Q: What does HSE06 give for AgAuF3 (P21/c)?
A: The theoretical bandgap energy is 2.07 eV.

Task: estimate the r²SCAN result for CrNaP$_{2}$S$_{6}$ (P2$_{1}$/c, no. 14).
Answer: B/G ratio 1.82, P-wave velocity V$_{P}$ 3.53 km s⁻¹, shear-wave speed c$_{s}$ 1.99 km s⁻¹, mean sound velocity v$_{m}$ 2.21 km s⁻¹, Debye temperature T$_{D}$ 232 K and minimum phonon thermal conductivity 0.52 W m⁻¹ K⁻¹

Q: What does r²SCAN give for CaGa$_{2}$IrNi (I$\bar{4}$m2, no. 119)?
A: The ε$_{1}$ at 633 nm is -3.9 and the imaginary dielectric function ε$_{2}$(633 nm) is 21.

Q: What does r²SCAN give for CuLuO$_{2}$ (P6$_{3}$/mmc, no. 194)?
A: The B/G ratio is 3.45, the P-wave velocity V$_{P}$ is 4.93 km s⁻¹, the shear-wave speed c$_{s}$ is 2.26 km s⁻¹, the mean sound velocity v$_{m}$ is 2.54 km s⁻¹, the Debye temperature T$_{D}$ is 311 K and the minimum phonon thermal conductivity is 0.89 W m⁻¹ K⁻¹.

Task: estimate the r²SCAN result for CuPd$_{2}$Sc$_{3}$ (P$\bar{3}$m1, no. 164).
Answer: ε″ (interband, 0.5 eV) 36, ε″ (interband, 0.75 eV) 13, ε″ (interband, 1 eV) 10, ε″ (interband, 1.25 eV) 10, ε″ (interband, 1.5 eV) 7.3 and ε″ (interband, 2 eV) 5.3

Task: estimate the r2SCAN+U result for CeKO$_{12}$P$_{4}$ (P2$_{1}$, no. 4).
Answer: elastic stiffness C46 -2.7 GPa

Q: What does r2SCAN+U shifted to the HSE06 gap give for gillespite-type BaCrO$_{10}$Si$_{4}$?
A: The photon energy hν at the 1 per micron onset of direct absorption is 4.92 eV, the theoretical offset of the absorption onset above the band gap is 0.66 eV, the photon energy hν at the 10 per micron onset of direct absorption is 5.76 eV, the direct optical absorption coefficient α at λ = 589 nm is 0.00 per μm and the ideal solar cell efficiency for a 0.5 μm thick absorber with direct absorption only is 0.0 %.

Q: What does r²SCAN give for Cu$_{3}$F$_{5}$O (P2$_{1}$, no. 4)?
A: The O-site V$_{zz}$ is -16.3 ×10²¹ V/m², the O-site field-gradient asymmetry parameter is 0.34, the O quadrupolar coupling constant C$_{Q}$ (absolute value) is 10.1 MHz and the frequency of the uppermost O NQR line is 2.96 MHz.

Q: What does r²SCAN give for SrCaSi (P-62m)?
A: The mean Bader atomic volume of strontium is 22.6 Å^3, the mean Bader atomic volume of calcium is 16.8 Å^3 and the mean Bader atomic volume of silicon is 51.6 Å^3.

Task: estimate the r2SCAN+rVV10 result for CsKNa$_{2}$Te$_{2}$ (P4mm, no. 99).
Answer: average electron effective mass 0.26 mₑ

Q: What does HSE06 give for Mo$_{2}$Se$_{2}$Te$_{4}$W (P3m1, no. 156)?
A: The theoretical minimum vertical gap between the valence and conduction bands is 0.48 eV, the theoretical band-gap energy (incl. SOC) is 0.15 eV and the theoretical smallest same-k valence-to-conduction gap with SOC is 0.15 eV.

Q: What does r²SCAN give for BCCe (P2$_{1}$2$_{1}$2$_{1}$, no. 19)?
A: The E$_{f}$ is -0.49 eV atom⁻¹.

Task: estimate the r²SCAN result for Al$_{6}$LaPt (P4/mmm, no. 123).
Answer: interband ε$_{2}$ averaged over 800–2500 nm 35

Task: estimate the r²SCAN result for AlCrMn$_{2}$ (Fm$\bar{3}$m, no. 225).
Answer: mean Bader atomic volume of manganese 15.1 Å^3, mean Bader atomic volume of chromium 14.1 Å^3 and mean Bader atomic volume of aluminum 13.6 Å^3

Task: estimate the r2SCAN shifted to the HSE06 gap + SOC result for UO$_{2}$Cl$_{2}$·H$_{2}$O (P2$_{1}$/m, no. 11).
Answer: long-wavelength refractive index 1.76, optical permittivity ε$_{opt}$ 3.10, optical constant n at 589 nm 1.79, Δn (long-wavelength limit) 0.083, Δn(589 nm) 0.098 and Abbe number 28
Experimentally, UO2Cl2(H2O) (phase not stated) has a refractive index of 1.672 (at 589 nm, least principal value).

Q: What does r2SCAN+rVV10 give for Br$_{5}$CsNa$_{4}$ (C2/m, no. 12)?
A: The energy above the ground-state hull is 54 meV atom⁻¹, the E$_{coh}$ per atom is 3.07 eV atom⁻¹ and the volumetric mass density is 3.43 g/cm3.